PET-MAD-S 1.6 (machine-learned potential) predicts that tetragonal Cu₈PtNi (P4/m, no. 83) (ε_biax = +1.6% in the (001) plane) has a total energy per atom referenced to zero strain of 2.735 meV/atom and an average in-plane stress (tensile positive) of 2.181 GPa.

PBEsol+DMFT gives rhombohedral dititanium nitride (R3̄m, no. 166) a largest lasting magnetic moment of any d shell in the paramagnetic regime of 0.130 μB, an instantaneous d-shell moment (maximum over sites) of 1.554 μB and a quasiparticle mass enhancement of 1.210.

SOGGA predicts that monoclinic ordered InP₀.₄As₀.₆ (C2, no. 5) has a formation energy of -0.15 eV per atom.

DFT (r2SCAN) gives tetragonal Ga₅IrTa (P4/mmm, no. 123) an atomic volume of 16.3 Å3/atom.